Compound  Space group  Functional  Bulk modulus [GPa]
Ni3Cu3Ga2  #47  DFT (PBEsol)  182
ScNiC2  #38  MACE-MPA-0 (machine-learned potential)  164